First-principles data

With PET-OMAD-S (machine-learned potential), we obtain for a sheet of Bi2Te3 (+1.5% biaxial strain in its plane) an E_strain of 2.527 meV atom⁻¹ and an avg. in-plane σ2D (tension > 0) of 0.799 N/m.
Calculations on Ca1 Co1 O2 in P4/mmm, tetragonal (uniaxial [100] strain of +0.8%) with BLYP+U (remark: doubtful: it includes the strain energy of another functional's geometry) yield an E_strain of -1.609 meV atom⁻¹.